Computed values

When Al₂Mo (No. 65) is calculated with HSE, the lowest optical phonon at the zone centre (negative if imaginary) is 149.8 cm⁻¹.
When HgPb₂SeTe₂ (No. 1) is calculated with HSE, the calculated smallest direct gap is 1.339 eV.
When Al₄YCd (No. 71) is calculated with HSE, the density of states within about 0.2 eV of the Fermi level is 0.258 states/eV per atom.
When Mg₆GeO₈ (No. 225) (at 3 GPa) is calculated with rigid-ion Morse (force field), the volume is 10.0 Å³ per atom.